First-principles data

compound & symmetry & theory & remark & net magnetization [μB per atom] \\
\hline
Ca1 Mg2 Sc3 & P$\bar{6}$m2 & r2SCAN+rVV10 & - & 0.00 \\
Hf7Ge16OsO48 & P2 & r2SCAN & the magnetic order is undecided & 0.03 \\
O8 Si7 Sr24 Tc1 & Pm & r2SCAN+rVV10 & - & 0.03 \\
Cs4 S3 Sb4 Se4 Te1 & P$\bar{1}$ & r2SCAN+rVV10 & - & 0.00 \\
Hf5Sn2N4 & P-6m2 & r2SCAN & - & 0.00 \\
Ga4 Na2 Rh1 Ru1 & P4/mmm & PBEsol & - & 0.00 \\
Al2 Ru3 Te1 & P4/nmm & r2SCAN & the magnetic order is undecided & 0.15 \\
Au & R$\bar{3}$c & r2SCAN+rVV10 & - & 0.00 \\
Ag2CdGeS4 & Pna21 & HSE06 & - & 0.00 \\
Na2ZnSiSe3S & P1 & r2SCAN+rVV10 & - & 0.00 \\
Li2CdSiSe4 & Pmn21 & r2SCAN & - & 0.00 \\
Cu1 S3 Sm1 Sr1 & Pnma & r2SCAN & 4f moments left out & 0.00 \\
Cr4 Hf1 La11 N20 & P4 & r2SCAN & the magnetic order is undecided & 0.02 \\
Co1 Pt2 Zn1 & I4/mmm & r2SCAN & - & 0.59 \\
Y2WMoO6 & P21/c & r2SCAN+U & - & 0.00 \\
Co2 O6 Sb1 Ta1 & P$\bar{3}$ & r2SCAN+U+rVV10 & - & 0.00 \\